RPBE//rev-vdW-DF2 gives the reaction Mo((CH3)3CN)2(C2H4)Cl* → Mo((CH3)3CN)2Cl* + C2H4* on Mo(110) (remark: this method puts whole depositions too far uphill) a ΔE of reaction with adsorbates at infinite separation of -0.36 eV. rev-vdW-DF2 predicts that the dissociation step *CHCHCHC → *CHCHC + *CH on the (111) facet of Al3Sc terminated by both Al and Sc (remark: not checked against measurements) has a ΔE of reaction with adsorbates at infinite separation of 0.61 eV. r²SCAN+rVV10//rev-vdW-DF2 gives Cl loss from SiCl2N(C(CH3)(NCH3))(CH3)* to give SiClN(C(CH3)(NCH3))(CH3)* + Cl* on the Co/Si-terminated (100) facet of CoSi (remark: not checked against measurements; the slab's lower magnetic state isn't used) a ΔE of reaction with adsorbates at infinite separation of 0.36 eV. RPBE//r²SCAN+rVV10 gives the etch step (*Ge)2SiF2 + F(g) → (*Ge)SiF3 + *Ge• (F• breaking the Si-Ge back bond, from the Si side; once the site has reacted with 1 F2) on Si0.5Ge0.5(100)-(2×1) surface, each dimer atom capped by one F (site with one Si atom initially bonded to two F (1.58, 1.59 Å) and two Ge (2.37, 2.37 Å), 1.22 nm² surface cell) (remark: not checked against measurements; a structure isn't fully relaxed; its electronic state is in doubt; one random arrangement of the alloy) a product energy with respect to the separated reactants of -4.01 eV. RPBE//r²SCAN+rVV10 predicts that the reaction BH3(g) → BH2* + H* (dissociative adsorption) at two neighbouring atoms of a step's edge (bare Si and bare Si) on 4H-SiC(000-1) with bilayer-height steps and H termination away from the reaction site (periodic surface cell, 2.62 nm²) (remark: not checked against measurements; a structure isn't fully relaxed; its electronic state is in doubt) has an E_rxn (product vs. separated reactants) of -2.12 eV. r²SCAN+rVV10//rev-vdW-DF2 predicts that the reaction SiBr2I* → SiBr2* + I* on Si-terminated Mo3Si(110) (remark: not checked against measurements) has a ΔE of reaction with adsorbates at infinite separation of -0.03 eV. r²SCAN+rVV10//rev-vdW-DF2 gives scission of surface-bound CHC(O)O into surface-bound CO2 and CH on Rh(211) (remark: not checked against measurements; the slab's lower magnetic state isn't used) a ΔE of reaction with adsorbates at infinite separation of -0.81 eV. rev-vdW-DF2 on r²SCAN+rVV10 geometries predicts that the reaction Si-O + HBr → Si-Br + H-O of one molecule with one Si-O bond in PSG with a 1:8 P:Si atomic ratio (modeled as Si32P4O74) (one representative site, d(Si–O) = 1.61 Å, ∠Si–O–Si = 158°, attacked Si bound to 4 O, leaving O to 2 Si) (remark: the same calculation in r2SCAN+rVV10 missed its lab check on reaction energies; the glass is a bond-switching model) has a ΔE_rxn (vs. free molecule + empty glass, negative = favourable) of 0.74 eV. r²SCAN+rVV10 gives the reaction BCl3 → BCl2* + Cl* on OH-terminated amorphous Al2O3 (7.2 OH nm⁻²) (simulation cell cross-section 1.11 nm²) (remark: not checked against measurements; one patch of a glass that a learned potential made; other bonds change too; the slab has a lower form) an adsorbed-product state energy with respect to the isolated reactants of -1.59 eV. r²SCAN+rVV10//rev-vdW-DF2 gives the reaction HCHO* → HCO* + H* on Al-terminated RuAl(100) (remark: not checked against measurements) a ΔE of reaction with adsorbates at infinite separation of 0.73 eV. rev-vdW-DF2//r²SCAN+rVV10 gives the reaction [C2H3O2]* + RuCp2 → C5H5* + [C2H3O2]Ru(C5H5) (RuCp2 = bis(cyclopentadienyl)ruthenium) at a full inhibitor layer of acetic acid (bound by AcOH + OH* → C2H3O2* + H2O; 3.4 per nm²) on amorphous SiO2 with 4.1 OH per nm² (1.45 nm² cell) (remark: not checked against measurements; one patch of a glass that a learned potential made; the slab has a lower form) an adsorbed-product state energy with respect to the isolated reactants of 1.20 eV. RPBE//rev-vdW-DF2 predicts that the elementary step Al(Me-AMD)Cl* → Al(Me-AMD)* + Cl* over the Al–Co-terminated (110) surface of CoAl (Me-amd: N,N'-dimethylacetamidinate) (remark: this method puts whole depositions too far uphill) has a ΔE of reaction with adsorbates at infinite separation of -0.14 eV.